Computed values

formula  symmetry  method  result
La3CoGa5  P-62m  MVS  density of states within about 0.2 eV of the Fermi level 0.583 states/eV per atom
YCo2Sb2  I4/mmm  HSE12s  density of states within about 0.2 eV of the Fermi level 0.470 states/eV per atom; spin polarisation near the Fermi level -9.16 %; largest spin moment on one atom 1.759 μB